Simulation summary

| Formula | Symmetry | System | Method | Remark | Result |
|---|---|---|---|---|---|
| monoclinic O<sub>2</sub>Zr | - | point defect Ba<sub>Zr</sub>, net spin 1 μB at charge -1 and 0 μB at charge -2 | DD-r²SCAN | one charge is never the lowest (negative U); the host also self-traps holes; such barriers missed their lab check, and real ones can be far lower | non-radiative hole-capture barrier by Marcus theory, starting from charge state -2 0.03 eV |
| beta-N<sub>4</sub>Si<sub>3</sub> | P6<sub>3</sub>/m, #176 | nearest-neighbor C<sub>Si</sub>–Hf<sub>Si</sub> pair, net spin 1 μB at charge +1 and 0 μB at charge 0, in a metastable form at charge 0 | HSE06 hybrid DFT | such barriers missed their lab check, and real ones can be far lower | non-radiative hole-capture barrier by Marcus theory, starting from charge state 0 0.00 eV |
| hexagonal La<sub>2</sub>O<sub>3</sub> | - | point defect Sn<sub>La</sub>, net spin 0 μB at charge +1 and 1 μB at charge 0, in a metastable form at charge 0 | HSE06 hybrid DFT | one charge is never the lowest (negative U); the carrier changes its orbital on the way; one vibration describes it poorly; the host also self-traps holes; from an extrapolated curve; such barriers missed their lab check, and real ones can be far lower | non-radiative hole-capture barrier by Marcus theory, starting from charge state 0 0.22 eV |
| Si | - | nearest-neighbor B<sub>Si</sub>–S<sub>Si</sub> pair, net spin 0 μB at charge +1 and 1 μB at charge 0 | r2SCAN meta-GGA | such barriers missed their lab check, and real ones can be far lower | Marcus barrier for electron capture in charge state +1 0.39 eV; non-radiative hole-capture barrier by Marcus theory, starting from charge state 0 1.87 eV |
| AsGa | - | nearest-neighbor C<sub>As</sub>–V<sub>As</sub> pair, net spin 0 μB at charge +2 and 1 μB at charge +1 | HISS | one charge is never the lowest (negative U); such barriers missed their lab check, and real ones can be far lower | non-radiative hole-capture barrier by Marcus theory, starting from charge state +1 0.02 eV |
| zinc-blende Si<sub>0.5</sub>Ge<sub>0.5</sub> | F-43m, #216 | nearest-neighbor V<sub>Si</sub>–H<sub>i</sub> pair, an ordered alloy, net spin 2 μB at charge -1 and 1 μB at charge -2 | HSE06 hybrid DFT | the spin is unsure; such barriers missed their lab check, and real ones can be far lower | Marcus barrier for electron capture in charge state -1 0.01 eV; non-radiative hole-capture barrier by Marcus theory, starting from charge state -2 0.77 eV |
| AlN | - | point defect Na<sub>Al</sub>, net spin 3 μB at charge +1 and 2 μB at charge 0 | HISS | the spin is unsure; such barriers missed their lab check, and real ones can be far lower | non-radiative hole-capture barrier by Marcus theory, starting from charge state 0 0.07 eV |
| Ge | - | nearest-neighbor P<sub>Ge</sub>–V<sub>Ge</sub> pair, net spin 0 μB at charge -1 and 1 μB at charge -2 | DD-r²SCAN | the spin is unsure; other motions may carry the capture; depends on the cell's size; such barriers missed their lab check, and real ones can be far lower | non-radiative hole-capture barrier by Marcus theory, starting from charge state -2 0.75 eV |